{"formula": "α-cristobalite SiO2(101) with 4.9 single silanols per nm²", "case": "band of the O-H stretch of weakly hydrogen-bonded OH bonded to Si (one mode per cell) at the reacting site after the step O-MoCl4* + H2S → O-MoCl3(SH)* + HCl (earlier: MoCl5 binds at O-H and loses Cl as HCl), 1.6 nm² cell", "xc": "r2SCAN+rVV10", "remark": "not checked against measurements; the product may have lower forms", "per-cell infrared absorption intensity for light polarized normal to the surface [km/mol]": 20}
{"formula": "clean (2 × 1) Si(001) surface", "case": "band of the Sn-H stretch of SnH bonded to three Si (one mode per cell) at the reacting site after the step GeH4(g) → GeH3* + H* (at the two atoms of one dimer (bare Si and bare Sn)), 2.4 nm² cell", "xc": "rev-vdW-DF2", "remark": "not checked against measurements; the product may have lower forms", "per-cell infrared absorption intensity for light polarized normal to the surface [km/mol]": 32}